crystal; case; method; remark; segregation energy from an interstitial site in bulk Ru (negative if bound) [eV]
B solute at the (11-24)[1-100] symmetrical tilt grain boundary in hcp Ru; solute in its most stable interstitial site, area per solute 0.65 nm²; r²SCAN; this method missed its lab check; -2.31